Calculated properties

crystal & symmetry & system & functional & remark & result \\
\hline
HfO2 with the monoclinic P21/c structure, Ba acceptors on 6.25% of the cation sublattice, O-site vacancies (3.12%) providing charge compensation & - & clamped to the polar phase's (111) plane at -2% biaxial strain, in its own lowest orientation, one quasi-random Hf30Ba2O62 cell & r²SCAN+rVV10 & the monoclinic phase is strongly distorted & effective CN of Ba 6.5; mean bond distance of Ba to its bonded neighbours 2.590 Å; effective CN of Hf 6.3; mean bond distance of Hf to its bonded neighbours 2.105 Å; effective CN of O 3.1; mean bond distance of O to its bonded neighbours 2.110 Å \\
m-hafnium(IV) oxide & - & complex formed by a Ti-on-Hf substitution and a F-on-O substitution, on the O site with 3 Hf neighbours at a mean 2.08 Å, net spin 0 μB at charge +1 and 1 μB at charge 0, in a metastable form at charge 0 & HISS & the host also self-traps holes; such values missed their lab check & vertical emission energy for radiative hole capture at charge state 0 2.32 eV; vertical photoionisation energy for hole release from charge state +1 4.73 eV \\
Al1 N1 Ti2 & P63/mmc & La-on-Al substitution & RPBE on r²SCAN geometries & not checked against measurements & solution energy of La relative to bulk La and bulk Al 2.89 eV \\
monoclinic zirconium(IV) oxide & P21/c & complex formed by a Ge-on-Zr substitution and a C-on-O substitution, charge +4, at a 3-fold site of O, C1 symmetry & HSE06 at r²SCAN's lattice & - & average distance between the defect C atom and 2 neighboring O atoms 1.263 Å \\
hafnium zirconate & Pc & complex formed by a Ta-on-Hf substitution and a Si-on-Hf substitution, polar orthorhombic phase, Hf and Zr in alternate (001) planes, charge +1, atom: O with 1 Si at 1.70 Å, 2 Zr at 2.20 to 2.39 Å and 1 Hf at 2.79 Å, 1.7 Å from the defect & r2SCAN meta-GGA & - & ground-state partial charge on oxygen from Bader analysis -1.49 e; Δq_Bader(O) relative to the pristine bulk -0.15 e \\
LaCl3(10-10) & - & ligand transfer Cl* + Sn(acac)2 → acac* + SnCl(acac), which hands acac to a top La atom (originally bonded to 8 Cl), 1.96 nm² cell & ωB97M-V//r²SCAN+rVV10 & r2SCAN+rVV10 missed its lab check on barriers; a more strongly bound state lies off this path & Ea,overall (largest rise from any state to a later one, incl. desorption) 0.87 eV \\
vanadium(IV) carbide & Fm-3m & F bound to the C vacancy, F next to 6 V and 12 C, including the vacancy's formation, F taken from F2 gas, removed C referred to the pure element & r²SCAN+rVV10 on rescaled r²SCAN geometries & not checked against measurements; run without spin, though r2SCAN would give the crystal moments & energy of solution ΔE_sol (ZPE not included) -3.37 eV; zero-point-corrected dissolution energy (zero-point term from r²SCAN) -3.35 eV \\
surface step Co(CH2CHCH2)(CO)3(ads) → Co(CO)3(ads) + CH2CHCH2(ads) on Co/Si-terminated CoSi(100) with a preadsorbed CH2CHCH2 coverage of 2.6 nm⁻² & - & 1.56 nm² cell & rev-vdW-DF2 & this method missed its lab check on clean surfaces' barriers & reaction barrier measured from the adsorbed reactant 1.18 eV; ΔΔE_TS (covered − clean, each vs. gas phase) 0.46 eV \\
hydroxylated (111) surface of bixbyite-type Y2O3 with a bridging OH coverage of 3.1 nm⁻² & - & F atom (in C5HF6O2; bonded to C; one of 6 alike) of reacted hexafluoroacetylacetone (enol) (split into C5HF6O2 (on Y) and H (on O)), coverage 0.52 per nm² & HSE06 ΔSCF on r²SCAN+rVV10 geometries & its lab check passed, but had no case like this; other products may be lower & F 1s core ionization energy (relative to the vacuum level of the surface with no adsorbate, calibrated using one experimental peak) 693.00 eV \\
(101)-oriented α-cristobalite SiO2 with a single-silanol surface concentration of 4.9 × 10¹⁴ cm⁻² & - & O atom (in C4H10AlO3; bonded to O and Al; accepting an H bond from O) of the adsorbed product of the step O-AlEt2* + O3 → O-AlEt(OOOEt)* (earlier: AlEt3 monomer binds at O-H and loses Et as C2H6), coverage 0.61 per nm² & HSE06 ΔSCF on r²SCAN+rVV10 geometries & its lab check passed, but had no case like this; the product may have lower forms & O 1s core ionization energy (relative to the vacuum level of the surface with no adsorbate, calibrated using one experimental peak) 537.72 eV; O 1s binding energy shift relative to the substrate peak -0.24 eV \\
Al3 As4 In1 & P-43m & W-on-Al substitution, an ordered alloy & HSE06 hybrid DFT & - & lowest stable charge state q -1 e \\
substitutional P_Al at the coincidence boundary between NiAl (110) and two graphene sheets & - & one solute atom per 1.04 nm², matched at 9:20 surface cells, rotated by 30°, graphene strained by 0.8% and -1.2% & r²SCAN+rVV10 & the same calculation in r2SCAN missed its lab check; an idealized interface, with no sites tried inside the graphene & Rice-Wang change in work of separation per solute atom, solute on the NiAl fracture surface (negative if embrittling) 0.03 eV; change in interfacial work of separation ΔW_sep per area, solute on the NiAl side after fracture 0.00 J m⁻² \\
amorphous Ga-Zn oxide (Ga:Zn = 1:1) & - & Zn atom (with a share of the trapped electrons; neighbours O at 1.99, 2.03 and 2.13 Å; nearest metal Zn at 2.63 Å; 1.54 Å from the defect) at an O vacancy (charge 0; the missing O was bonded to 1 Ga and 3 Zn; nearest metals Zn at 1.5 Å, Zn at 1.6 Å, Zn at 1.9 Å, Ga at 1.9 Å and Zn at 3.7 Å) & r2SCAN meta-GGA & not checked against measurements; a learned potential made the glass; with the core hole its sign may differ & initial-state ΔBE(Zn 1s) vs. the Zn mean in the defect-free film 1.21 eV; initial-state Zn 1s core-level binding energy shift relative to the same atom in the defect-free structure 0.91 eV \\
rutile titanium(IV) oxide & P42/mnm & Fe-on-Ti substitution, net spin 3 μB at charge +1 and 4 μB at charge 0 & HSE06 hybrid DFT & one charge is never the lowest (negative U); the spin is unsure; a lower electronic state was found; depends on the cell's size; from an extrapolated curve; such values missed their lab check & Franck–Condon shift dFC in charge state +1, from the geometry of charge state 0 1.02 eV; Huang–Rhys S of the final charge state +1 after a vertical transition at the geometry of charge state 0 29 \\
InGaZnO4:Sn (R3m, 25% substitution on the Zn site, [Sn] = 3.1×10²¹ cm⁻³) & - & crystal with Ga and Zn in separate layers, periodic array of neutral dopants, at the undoped r2SCAN lattice, site symmetry m, no spin-orbit coupling & r2SCAN meta-GGA & not checked against measurements; the host is distorted throughout the cell; another form is close in energy, and other methods may prefer it & VBM shift upon doping, with host-core alignment -0.324 eV; valence-band-edge spectral weight after doping 53 %; VBM weight on Sn 0.6 % \\
SiCl4* scission to SiCl3* + Cl* on Si-terminated Mo3Si (110) precovered by 4.4 Cl nm⁻² & - & 1.35 nm² cell & r²SCAN+rVV10//rev-vdW-DF2 & the same calculation in rev-vdW-DF2 missed its lab check on clean surfaces' barriers; DFT didn't follow the whole path & reaction barrier measured from the adsorbed reactant 0.31 eV; reverse activation barrier from the separately adsorbed products 1.55 eV \\
Si(100)-(2×1) with the dangling bond of each dimer atom saturated by H & - & band of the symmetric stretch of H bonded to Ru and Si (mixed with the antisymmetric stretch of H bonded to Ru and Si; one mode per cell) at the reacting site after the step Si-H* + Ru(EtCp)(dmpd) → Si-Ru(EtCp)* + Hdmpd (dmpd = 2,4-dimethylpentadienyl), 1.2 nm² cell & r²SCAN+rVV10 & the product may have lower forms & harmonic vibrational frequency 1629 1/cm; vibrational wavenumber in the harmonic approximation with hydrogen exchanged for deuterium 1157 1/cm \\
the aqueous oxidation of the Ge-Si bond of GeH2F-SiH3 (a cluster model of SiGe) by HO2⁻ & - & 3 further explicit waters, etchant at 1 mol/L, multistep oxidation & PBE0-D3(BJ)/SMD//B3LYP-D4 & this method missed its lab check; the change with temperature is unreliable; counts from a minimum that may not be reached; ωB97M-V's barriers for Ge and SiGe are far above those from measured etch rates & log10 of the Eyring rate constant per bond (s⁻¹) at 80 °C and 1 M etchant 6.1 \\
platinum dialuminide & Fm-3m & fluorite-type structure, under a constant hydrostatic tension of 2 GPa, in tension along [111], other stresses relaxed, stress and strain counted from the hydrostatic state & r2SCAN meta-GGA & - & lateral strain ε_lat parallel to [1-10] at 1% axial extension -0.3 %; lateral strain ε_lat parallel to [1-10] at 2.5% axial extension -0.8 %; lateral strain ε_lat parallel to [1-10] at 5% axial extension -1.7 %; lateral strain ε_lat parallel to [1-10] at 7.5% axial extension -2.5 %; lateral strain ε_lat parallel to [1-10] at 10% axial extension -3.3 %; lateral strain ε_lat parallel to [1-10] at 12.5% axial extension -4.2 % \\
the reaction SiCl2F2* → SiCl2F* + F* on Si-terminated HfSi(210) (axes b < c < a) & - & - & optB88-vdW//rev-vdW-DF2 & not checked against measurements & energy change of the surface reaction, each species adsorbed on its own -1.73 eV \\
vacancy-compensated Mg-doped Pca2₁ ZrO2, Mg on 6.25% of cation sites and vacancies on 3.12% of O sites & - & (111) film at 0% biaxial strain, one quasi-random Zr30Mg2O62 cell, uniform polarization reversal with oxygen crossing the cation planes, through Pbcm & r²SCAN+rVV10 & not checked against measurements & ΔEsw (switching barrier) 152.2 meV per formula unit; energy of the switched state relative to the initial state, with the dopant sites unchanged 21.2 meV per formula unit; half of the polarisation reversal 2P_s along the c-axis 72.3 μC cm⁻²; projection of the spontaneous electric polarisation onto the film normal 41.8 μC cm⁻² \\
threefold-coordinated Si with back bonds to one Ge, one O and one Si near the interface of HfO2/SiO2 on Si-strained Si0.5Ge0.5(001) & - & 0.4 Å into the Si0.5Ge0.5 from interface 4, the lower (001) face of Si0.5Ge0.5 against SiO2, total charge 0, reaction: among the atoms of Si• + HF, a step that breaks Hf-F and forms Si-F & r²SCAN + transition-state theory with a kT/h prefactor & one path at one site in one model; a more direct path may be much lower; the products have a lower arrangement; not checked against measurements & log₁₀(kr / s⁻¹) at 125 °C 2.8; log₁₀(kr / s⁻¹) at 400 °C 7.2 \\
β-Si3N4(0001) with 6.0 NH2 and 6.0 NH per nm² & - & reaction N-Ta(NMe2)4* + N2H4 → N-Ta(NMe2)3(NHNH2)* + HNMe2 (co-reactant's ligand exchange; following N-H* + Ta(NMe2)5 → N-Ta(NMe2)4* + HNMe2; the grafted Ta is bonded to one NH of the surface), 1.50 nm² cell & HSE06-D3(BJ)//r²SCAN+rVV10 with a ωB97M-V cluster correction & not checked against measurements & energy of adsorption of the unreacted species (exothermic taken as negative) -0.52 eV; reaction energy after byproduct desorption, relative to the separated reactants 0.40 eV; energy of the adsorbed products relative to the separated reactants, prior to desorption 0.29 eV; gaseous product desorption energy 0.11 eV \\
bare Cu(111) slab & - & one impact of a neutral 5 eV O atom, incident along the normal, on a line that passes 0.71 Å from Cu at the top and 1.90 Å from Cu at the top, slab at 0 K, depths below the host's highest atom, negative above it & r²SCAN molecular dynamics & one trajectory, not a mean & projectile depth in the 40.4 fs snapshot -1.22 Å; projectile depth in the 47.9 fs snapshot -1.45 Å; projectile depth in the 89.8 fs snapshot -1.71 Å; projectile depth in the 133.6 fs snapshot -1.77 Å; projectile depth in the 184.5 fs snapshot -1.14 Å; projectile depth in the 271 fs snapshot -2.27 Å \\
zinc-blende gallium monophosphide & - & complex formed by an O-on-P substitution and an O-on-P substitution, charge -2, C1 symmetry & RPBE at r²SCAN's lattice & the cell may be too small & shortest O–Ga bond length at the defect (64-site supercell, single k-point) 1.885 Å; average distance of 3 Ga neighbors from the defect's O having the longer nearest-Ga distance, 64-site supercell with one k-point 1.994 Å \\
2H-tungsten(IV) selenide & - & complex formed by a P-on-Se substitution and a Mo-on-W substitution, 2H polytype, at the measured lattice, charge 0, Cs symmetry & r2SCAN meta-GGA & - & average distance between the defect P atom and 2 neighboring W atoms 2.397 Å; total spin magnetic moment 1 μB \\
amorphous hydrogenated silicon carbonitride (a-SiCN:H) containing 21 at.% hydrogen (Si46N32C26H28 model) & - & reaction Si-C + H2 → Si-H + H-C of one molecule with one Si-C bond, at one 1.9 Å bond picked for a low product, with the attacked Si bonded to 2 N and 2 C, and the leaving C to 3 Si at angles of 110° and 117° to the bond & PBE0-D3(BJ) on r²SCAN+rVV10 geometries & the glass is a bond-switching model; this glass's gap and easiest reactions may be those of defects & calculated Γ-point band gap of the cell before the molecule is introduced 3.19 eV; calculated HOMO–LUMO gap of the reactant-complex cell at Γ 3.10 eV; calculated Eg(Γ) at the transition state 3.15 eV; calculated Γ-point electronic gap of the cell in the reaction's final state 4.75 eV \\
V_Ga near the Al2O3/In0.5Ga0.5As(001) interface with As termination & - & 5.4 Å into the In0.5Ga0.5As from interface 1, the upper As-terminated (001) face of In0.5Ga0.5As against Al2O3 & HSE06 hybrid DFT & one site in one model; one charge is only metastable; this method missed its lab check & -1/-2 trap level above the In0.5Ga0.5As valence band edge 0.60 eV \\
SiHCl3(ads) → SiCl3(ads) + H(ads) on NiSi2(111) (Si termination, Si precoverage 15.6 nm⁻²) & - & 1.15 nm² cell & rev-vdW-DF2 & - & Si-H separation at the saddle point for the dissociating bond 1.64 Å; ν_imag of the transition state (magnitude, slab frozen) 69 1/cm; q_ads(TS), net Bader charge -0.38 e; zero-point energy correction to the forward activation energy -0.09 eV \\
gas-phase protolysis NbH3Cp2 + HCOOH → NbH3(HCOO)Cp + CpH & - & - & ωB97X-D3(BJ) & - & Nb-O bond length in the first product (bond formed by the reaction) 2.17 Å; Mayer bond order of the first product's new niobium–oxygen bond 0.85; first product's Hirshfeld charge on niobium 0.56 e; d(H–C) of the new bond in the second product 1.11 Å; Mayer bond order of the second product's new hydrogen–carbon bond 0.92 \\
silicon-doped, cation-deficient Al0.75Sc0.25N, hexagonal BN-like polymorph with planarity enforced, 6.25% dopant and 2.08% compensating vacancies on cation sites & - & clamped to the wurtzite phase's (0001) plane at -1% biaxial strain, one quasi-random Al32Sc12Si3N48 cell & r²SCAN+rVV10 & - & mean net Bader charge of Al 2.52 e; mean net Bader charge of Sc 1.85 e; mean net Bader charge of Si 3.16 e; mean net Bader charge of N -2.34 e \\
biaxially strained GaAs(110) (+3.0% in plane, otherwise clean) & - & reaction CH3* + H* → CH4(g) (recombinative desorption) at two bonded surface atoms (Ga-CH3 and As-H), 1.44 nm² cell & transition-state theory on r²SCAN+rVV10 & this method missed its lab check on barriers; a higher saddle may lie on the way & common logarithm of the reaction rate constant over the barrier (s⁻¹) at T = 400 °C 1.5; common logarithm of the reaction rate constant over the barrier (s⁻¹) at T = 550 °C 3.6; common logarithm of the reaction rate constant over the barrier (s⁻¹) at T = 700 °C 5.1 \\